DFT results

We ran optPBE-vdW on Mo2HfTaC2N2 [C2/m] and found that its density of states within about 0.4 eV of the Fermi level is 0.455 states/eV per atom. When tantalum replacing titanium (TaTi) in monoclinic Al7Ti [No. 12] (1-in-9 replacement) is calculated with DFT-PBEsol (remark: doubtful), the density of states within about 0.4 eV of the Fermi level is 0.497 states/eV per atom. We ran DFT-PBEsol on nickel replacing palladium (NiPd) in monoclinic F8LaPd2 [No. 12] (1-in-6 replacement) (remark: doubtful: the cells may be in different spin or electronic states, so their differences needn't come from the stated change) and found that its density of states within about 0.4 eV of the Fermi level is 0.282 states/eV per atom. We ran DFT-r2SCAN on a neutral missing vanadium atom (Va_V) (site 4 of 5) in orthorhombic Ga3SnV12 [No. 47] (32 atoms per supercell) and found that its density of states within about 0.4 eV of the Fermi level is 1.243 states/eV per atom. We ran DFT-r2SCAN on tetragonal CLaRu2Zn2 [No. 123] and found that its density of states within about 0.4 eV of the Fermi level is 0.452 states/eV per atom. We ran DFT-PBEsol on germanium replacing tin (GeSn) in tetragonal CdSn2Te3 [No. 139] (1-in-10 replacement) and found that its density of states within about 0.4 eV of the Fermi level is 0.224 states/eV per atom. When carbon replacing oxygen (CO) (site 1 of 4) in tetragonal BaNb7O9 [No. 123] (1-in-18 replacement) is calculated with DFT-HSE06, the density of states within about 0.4 eV of the Fermi level is 0.188 states/eV per atom. We ran SCAN+rVV10 on potassium replacing lanthanum (KLa) in tetragonal LaPd4Se2 [No. 136] (1-in-4 replacement) and found that its density of states within about 0.4 eV of the Fermi level is 0.511 states/eV per atom.